1. Ti3Pd5 in No. 123, In_Pd (next to 5 Pd and 5 Ti), 1 of 20 replaced: PBE density of states within about 0.4 eV of the Fermi energy 0.793 states/eV per atom